DFT results

DD-PBE0 on HSE06 geometries gives a complex of Zn at the Al position and Si at the Al position in wurtzite AlN (charge +1, spin 1/2, about C1 symmetry, nucleus: Al with 4 N at 1.86 to 1.92 Å, 1.9 Å from the atom with the most spin) (remark: the isotropic part lacks core polarization) an a_iso(²⁷Al) of -25.5 MHz and a ²⁷Al anisotropic hyperfine constant b (A∥ = a + 2b) of 1.23 MHz.